tetragonal Ru2V2Ge (I4/mmm) by r²SCAN -> net moment 0.00 μB per atom
rhombohedral RhInF6 (R-3) by r2SCAN+U -> net moment 0.00 μB per atom
orthorhombic Ti3MgN4 (Cmmm) by r²SCAN -> net moment 0.00 μB per atom
orthorhombic In3CsO5 (Pnma) by r²SCAN -> net moment 0.00 μB per atom
S (P3221) by optB86b-vdW -> net moment 0.00 μB per atom
tetragonal Bi2PdCa (P4/nmm) by r²SCAN -> net moment 0.00 μB per atom
triclinic Fe8O9 (P-1) by r2SCAN+U -> net moment 0.00 μB per atom
Bi3MoO7 (C2) by HSE -> net moment 0.00 μB per atom
orthorhombic AuAgK2 (Cmcm) by r²SCAN -> net moment 0.00 μB per atom
NiAlW2O8 (P1) by r2SCAN+U -> net moment 0.00 μB per atom
hexagonal Ga2Zn3Na (P6/mmm) by r²SCAN -> net moment 0.00 μB per atom
hexagonal Ti3Mg2O8 (P6_3mc) by r2SCAN+rVV10 -> net moment 0.00 μB per atom
rhombohedral Ti3ON (R3c) by r²SCAN -> net moment 0.00 μB per atom
monoclinic Zn3PtSr2 (Cm) by r²SCAN -> net moment 0.00 μB per atom
tetragonal zirconium silicon sulfide (ZrSiS) (P4/nmm) by r²SCAN -> net moment 0.00 μB per atom
orthorhombic Sc3CAs (Cmcm) by r2SCAN+rVV10 -> net moment 0.00 μB per atom
BaAgScTe3 (Cmcm) by r²SCAN -> net moment 0.00 μB per atom
rhombohedral OsMg3O6 (R-3) by r²SCAN -> net moment 0.20 μB per atom
Y5SiSe4 (I4/m) by r²SCAN -> net moment 0.00 μB per atom
hexagonal thorium disilicide (ThSi2) (P6/mmm) by r²SCAN -> net moment 0.00 μB per atom
monoclinic Nb2TiC3 (C2/m) by r²SCAN -> net moment 0.00 μB per atom
LaAu3Ga4 (P4/mmm) by r2SCAN+rVV10 -> net moment 0.00 μB per atom
orthorhombic WHo3O7 (C222_1) by r2SCAN+U (remark: 4f moments left out; the magnetic order is undecided) -> net moment 0.09 μB per atom
monoclinic Sb4O5I2 (P2_1/c) by r2SCAN+rVV10 -> net moment 0.00 μB per atom